Simulation summary

crystal	symmetry	case	method	remark	⁶⁹Ga isotropic hyperfine coupling [MHz]	b(⁶⁹Ga) (axial hf term, A∥ = a + 2b) [MHz]
wurtzite GaN	P6₃mc	Pd-for-Ga substitution (Pd(Ga)), charge +1, spin 1, about C3v symmetry, nucleus: Ga with 4 N at 1.93 to 2.00 Å, 3.23 Å from the atom with the most spin, mean of 3 alike	DD-PBE0 on HSE06 geometries	the isotropic part lacks core polarization	7.19	1.29
beta-Ga2O3	C2/m	In on Ga's site next to interstitial O, charge -1, spin 1/2, on the Ga site with 6 O at a mean 2.00 Å, about C1 symmetry, nucleus: Ga with 5 O at 1.85 to 2.10 Å, 2.1 Å from the atom with the most spin, mean of 2 alike	r²SCAN on HSE06 geometries	this charge is never the stable one; the isotropic part lacks core polarization; in a test radical the isotropic part was over 25% off the all-electron value	-72.7	-1.46